Calculated properties

- Al(CH3)3 adsorbed on Mo(321) precovered with 3.0 (CH3)3CN per nm², 1.67 nm² cell: rev-vdW-DF2 (remark: this method missed its lab check on clean surfaces; it may split as it lands; an adsorbed state may be short-lived; the layer has a lower arrangement that the search missed; the search may have missed a lower arrangement of the layer; the clean surface's cell may differ in width) change in adsorption energy from the clean surface (positive if weaker) 1.34 eV
- Ru(dmpd)2 adsorbed on Ru(10-15) precovered with 11.8 H per nm², 1.69 nm² cell, dmpd: 2,4-dimethylpentadienyl: optB88-vdW//rev-vdW-DF2 (remark: the same calculation in rev-vdW-DF2 missed its lab check on clean surfaces; an adsorbed state may be short-lived; it binds differently on the clean surface) change in adsorption energy from the clean surface (positive if weaker) 2.37 eV
- Ti(CH3)Cl3 on Si-terminated C54 TiSi2(111) with a preadsorbed hydrogen density of 17.6 × 10¹⁴ atoms/cm², 1.36 nm² cell: r2SCAN+rVV10//rev-vdW-DF2 (remark: the same calculation in rev-vdW-DF2 missed its lab check on clean surfaces; the surface itself rearranges; the layer rearranges into a higher form than its reference, and a lower one may exist; it may split as it lands; an adsorbed state may be short-lived; the layer has a lower arrangement that the search missed; the search may have missed a lower arrangement of the layer; may include a further rebuilding of the surface) change in adsorption energy from the clean surface (positive if weaker) 0.27 eV
- Ir(CH2CHCH2)(CO)3 adsorbed on Ir(111) already carrying 3.1 CH2CHCH2 adsorbates per square nanometre, 1.61 nm² cell: rev-vdW-DF2 (remark: this method missed its lab check on clean surfaces; a bond is so stretched that an adsorbate may be little more than its pieces; a ligand is bound by another atom than usual; an adsorbed state may be short-lived; it may split as it lands) change in adsorption energy from the clean surface (positive if weaker) 0.85 eV
- SiH3SiH2SiH2 adsorbed on Co/Si-terminated CoSi(100) precovered with 3.2 Me-amd per nm², 1.56 nm² cell, Me-amd: N,N'-dimethylacetamidinate: r2SCAN+rVV10//rev-vdW-DF2 (remark: the same calculation in rev-vdW-DF2 missed its lab check on clean surfaces; an adsorbate has partly split; an adsorbed state may be short-lived; the layer has a lower arrangement that the search missed; the clean surface was searched harder than the layer; the slab's lower magnetic state isn't used; the clean surface's cell may differ in width) change in adsorption energy from the clean surface (positive if weaker) 3.14 eV
- HF adsorbed on Rh(111) already carrying 11.9 F adatoms per square nanometre, 1.01 nm² cell: r2SCAN+rVV10//rev-vdW-DF2 (remark: the same calculation in rev-vdW-DF2 missed its lab check on clean surfaces; an adsorbed state may be short-lived; the slab's lower magnetic state isn't used; it binds differently on the clean surface) change in adsorption energy from the clean surface (positive if weaker) -0.57 eV
- cyclo[C(CHCH3)CHCHCHCH] adsorbed on Ru/Si-terminated CsCl-type RuSi(110) precovered with 12.3 Si per nm², 0.97 nm² cell: r2SCAN+rVV10//rev-vdW-DF2 (remark: the same calculation in rev-vdW-DF2 missed its lab check on clean surfaces; the clean surface was searched harder than the layer) change in adsorption energy from the clean surface (positive if weaker) 0.05 eV
- SiH2Cl2 adsorbed on Si-terminated CoSi2(111) precovered with 2.7 Me-amd per nm², 1.49 nm² cell, Me-amd: N,N'-dimethylacetamidinate: r2SCAN+rVV10//rev-vdW-DF2 (remark: the same calculation in rev-vdW-DF2 missed its lab check on clean surfaces; the layer has a lower arrangement that the search missed; the clean surface's cell may differ in width) change in adsorption energy from the clean surface (positive if weaker) -0.25 eV
- Al(C2H5)3 adsorbate on the Al/Ni-terminated NiAl(110) surface carrying 3.0 C2H5C5H4 per nm², 1.64 nm² cell: RPBE//rev-vdW-DF2 (remark: the same calculation in rev-vdW-DF2 missed its lab check on clean surfaces; it may split as it lands; the clean surface's cell may differ in width; it binds differently on the clean surface) change in adsorption energy from the clean surface (positive if weaker) -0.04 eV
- SiH3SiH2 adsorbed on Ni-terminated δ-Ni2Si(100) (axes b < a < c) precovered with 2.9 PF3 per nm², 1.05 nm² cell: RPBE//rev-vdW-DF2 (remark: the same calculation in rev-vdW-DF2 missed its lab check on clean surfaces; the layer rearranges into a higher form than its reference, and a lower one may exist; a bond is so stretched that an adsorbate may be little more than its pieces) change in adsorption energy from the clean surface (positive if weaker) 0.57 eV
- AlH(CH3) adsorbed on Al-terminated RuAl(100) precovered with 2.5 (EtCp) per nm², 1.61 nm² cell: RPBE//rev-vdW-DF2 (remark: the same calculation in rev-vdW-DF2 missed its lab check on clean surfaces; the layer rearranges into a higher form than its reference, and a lower one may exist; the search may have missed a lower arrangement of the layer; the clean surface's cell may differ in width) change in adsorption energy from the clean surface (positive if weaker) 0.73 eV
- NbBr5 adsorbed on Si-terminated NbSi2(10-12) precovered with 6.5 Br per nm², 1.53 nm² cell: RPBE//rev-vdW-DF2 (remark: the same calculation in rev-vdW-DF2 missed its lab check on clean surfaces; the surface itself rearranges; an adsorbed state may be short-lived; it may split as it lands; it binds differently on the clean surface) change in adsorption energy from the clean surface (positive if weaker) 1.50 eV
- Al(CH3)2Cl adsorbed on Al-terminated θ-CuAl2(001) precovered with 2.2 dmap per nm², 1.83 nm² cell, dmap: 1-dimethylamino-2-propoxide: RPBE//rev-vdW-DF2 (remark: the same calculation in rev-vdW-DF2 missed its lab check on clean surfaces; the surface itself rearranges; the clean surface's cell may differ in width; it binds differently on the clean surface) change in adsorption energy from the clean surface (positive if weaker) 0.16 eV